1. orthorhombic Cu5Ni5Sr2 [No. 47]: DFT-r2SCAN N(EF) 0.47 per eV per atom
2. tetragonal Co3(AsO4)2 (cobalt orthoarsenate) [No. 82]: r²SCAN+U shifted to the HSE06 gap direct-transition absorption onset at α = 1 × 10⁴ cm⁻¹ 4.17 eV, calculated onset energy in excess of the band gap Eg 0.70 eV, direct-transition absorption onset at α = 10 × 10⁴ cm⁻¹ 5.02 eV, α at 589 nm (direct transitions only) 0.00 per μm, ideal solar conversion efficiency of a 0.5 micron thick PV cell without phonon-assisted absorption 0.1 %
3. rhombohedral Ca2InPd3 [No. 166]: DFT-r2SCAN volume-normalized absorption cross section of a small nanosphere in water (400–700 nm) 27 μm²/μm³, volume-normalized absorption cross section of a small nanosphere in water (700–1350 nm) 3.7 μm²/μm³
4. orthorhombic Pd4Sb [No. 65]: DFT-r2SCAN mean Pd Bader volume 17.4 Å3, mean Sb Bader volume 17.7 Å3
5. tetragonal As4La2NiPd3 [No. 115]: DFT-HSE06 calculated band gap 0.00 eV
6. monoclinic Cs2O4PaRb [No. 10]: r²SCAN + SOC valence-band spin splitting 0.00 meV, valence-band linear Rashba/Dresselhaus spin-splitting coefficient 0.00 eV Å, CB spin splitting 0.00 meV, conduction-band spin-splitting coefficient α 0.00 eV Å
7. orthorhombic Cu4Ge4Mg3 [No. 71]: DFT-r2SCAN lightness (L*) 76, CIELAB red-green coordinate a* 3, CIE b* -2, metric chroma C*ab 3
8. tetragonal Mn3V5 [No. 123]: DFT-r2SCAN partial DOS of V 3d states at EF per eV and V atom 0.50, partial DOS of Mn 3d states at EF per eV and Mn atom 0.29